| compound | method | remark | result |
|---|---|---|---|
| cyclo[C(CH₃)CH₂CH₂CHCH] on the Al-terminated (110) surface of D0₂₃ ZrAl₃ | rev-vdW-DF2 | - | nearest surface Al distance from adsorbate C 2.05 angstrom; largest C-C bond length inside the adsorbate 1.55 angstrom |
| CN adsorbed on Al/Cu-terminated η2-CuAl(001) (axes b < c < a) | rev-vdW-DF2 | - | nearest surface Al distance from adsorbate C 2.06 angstrom; nearest surface Al distance from adsorbate N 2.01 angstrom; C–N bond distance in the adsorbate 1.18 angstrom |
| CHCHCH adsorbed on Al/Cu-terminated θ-CuAl2(101) | rev-vdW-DF2 | the surface itself rearranges | nearest surface Al distance from adsorbate C 2.00 angstrom; nearest surface Cu distance from adsorbate C 2.11 angstrom; C–H bond distance in the adsorbate 1.10 angstrom; largest C-C bond length inside the adsorbate 1.43 angstrom |
| CH₃CCH₂ surface species on a NiAl(100) slab with aluminum termination | rev-vdW-DF2 | - | nearest surface Al distance from adsorbate C 2.05 angstrom; longest C-H bond length in the adsorbate 1.12 angstrom; largest C-C bond length inside the adsorbate 1.54 angstrom |